First-principles data

When the (10-10) surface of Sr2NiCu (P6_3/mmc, no. 194) (t_film = 3.6 Å) is calculated with HSEsol, the calculated band-gap energy is 0.00 eV.
When the (001) surface of GdLuO3 (Pnma, no. 62) (t_film = 5.6 Å) is calculated with DFT (PBEsol), the calculated band-gap energy is 2.66 eV.
When LaRh6In5 (Cmmm, no. 65) is calculated with HSE06 hybrid DFT, the calculated band-gap energy is 0.00 eV.
When the (110) surface of ScHfIrPd (F-43m) (11.5 Å film) is calculated with HSE06 hybrid DFT, the calculated band-gap energy is 0.00 eV.
We ran r2SCAN+SOC on ordered Sc4Al0.5In0.5SeS2 (C2/m, no. 12) and found that its calculated band-gap energy is 0.00 eV.
We ran HSE06+D3 on RhSeI (P2_1/m, no. 11) and found that its calculated band-gap energy is 1.59 eV.
We ran DFT-LDA on the (11-20) surface of PdSe (R3m, no. 160) (t_film = 21.2 Å) and found that its calculated band-gap energy is 0.00 eV. In experiments on bulk PdSe (P42/m), the band gap is 0.2 eV (thermal gap).
We ran HSE06 hybrid DFT on La5NiTe2 (Pbam, no. 55) and found that its calculated band-gap energy is 0.00 eV.
We ran r2SCAN meta-GGA on the (110) surface of BaPdIn (C2/m, no. 12) (t_film = 8.8 Å) and found that its calculated band-gap energy is 0.00 eV.
When a (110)-oriented film of BeSnSb2 (roughly 11 angstroms thick, using the ordered phase's crystallographic axes, outermost antimony atoms replaced by bismuth) is calculated with optB86b-vdW, the calculated band-gap energy is 0.00 eV.
We ran DFT-LDA on a (0001)-oriented film of NiSe (ca. 8 Å thick, outermost selenium exchanged for sulfur) and found that its calculated band-gap energy is 0.00 eV.
We ran r2SCAN+D4 on the (100) surface of Cd3Zn2S5 (C2) (17.9 Å film) and found that its calculated band-gap energy is 1.38 eV.